{"compound": "one Cu adatom on Cu(111) with substitutional Mg at x = 0.25 in the first atomic layer", "method": "transition-state theory on PBEsol with r2SCAN+rVV10's prefactor", "remark": "not checked against measurements; the added element's arrangement is assumed; the prefactor is assumed, and may be tenfold off", "site-exchange rate per path with a top-layer atom, 25 °C [s⁻¹]": 0.0026, "site-exchange rate per path with a top-layer atom, 100 °C [s⁻¹]": 3.1, "site-exchange rate per path with a top-layer atom, 250 °C [s⁻¹]": 10000, "site-exchange rate per path with a top-layer atom, 400 °C [s⁻¹]": 910000}